Simulation summary

r2SCAN run on GaSc3Bi4Ba8O24 (space group Pm-3m) finished: shear modulus = 88 GPa, Young's modulus = 218 GPa
r2SCAN run on ReZrSi (space group P-62m) finished: shear modulus = 139 GPa, Young's modulus = 345 GPa
r2SCAN run on Ir2RuTi2Ge2 (space group I-42d) finished: shear modulus = 101 GPa, Young's modulus = 261 GPa
r2SCAN run on NbTaSi (space group P4/mbm) finished: shear modulus = 116 GPa, Young's modulus = 295 GPa
r2SCAN run on defect pyrochlore AgSbO3 finished: shear modulus = 75 GPa, Young's modulus = 192 GPa
r²SCAN+rVV10 run on PtPdLaBa (space group Pmmn) finished: shear modulus = 18 GPa, Young's modulus = 47 GPa
r²SCAN+rVV10 run on Ac2TeS2 (space group P-3m1) finished: shear modulus = 24 GPa, Young's modulus = 63 GPa
r2SCAN run on Hf4PtNa4N6 (space group P2/m) finished: shear modulus = 48 GPa, Young's modulus = 125 GPa
r2SCAN run on Heusler AlHfPd2 finished: shear modulus = 22 GPa, Young's modulus = 62 GPa
r2SCAN run on Na3LiMg2Zn2F12 (space group I41/acd) finished: shear modulus = 23 GPa, Young's modulus = 60 GPa
PBEsol run on WCrSi (space group I4/mmm) finished: shear modulus = 120 GPa, Young's modulus = 305 GPa
r2SCAN run on PdCaC3 (space group P6/mmm) finished: shear modulus = 69 GPa, Young's modulus = 174 GPa